Computed values

DFT-PBE run on HgZn3S2Se2 [Pmm2] finished: mean electron mass = 0.08 electron masses
DFT-PBEsol run on MgPbS2 [Pmmn], +1% uniaxial strain along [100] finished: volume = 21.8 Å³ per atom
DFT-PBEsol run on GaIn2P3 [Imm2] finished: volume = 23.5 Å³ per atom
MACE-MPA-0 (machine-learned potential) run on TaLi7Se6 [R3] finished: lowest optical phonon at the zone centre (negative if imaginary) = 55.31 cm⁻¹
DFT-PBE run on CeCuZn [Imm2] finished: volume = 19.7 Å³ per atom
DFT-PBE run on Ni8CN [P4/mmm], spin-unpolarized finished: density of states within about 0.2 eV of the Fermi level = 1.715 states/eV per atom, energy relative to the ferromagnetic start = 7.19 meV per Ni atom
r2SCAN+rVV10 run on Sn3SiGe4 [P3m1], +3% axial strain in the [0001] direction finished: density of states within about 0.2 eV of the Fermi level = 0.180 states/eV per atom
DFT-PBE run on CuAl2 (copper dialuminide) [I4/mmm] finished: density = 4.407 g/cm³, mean distance to the nearest neighbour = 2.648 Å, lattice constant a = 2.774 Å, lattice constant c = 11.50 Å, mean distance from the Cu site to its 14 nearest neighbours = 2.866 Å [measured: a = 4.04, c = 5.8 Å (θ', metastable precipitate in Al matrix); CuAl2 (I4/mcm): density 4.35 g/cm³]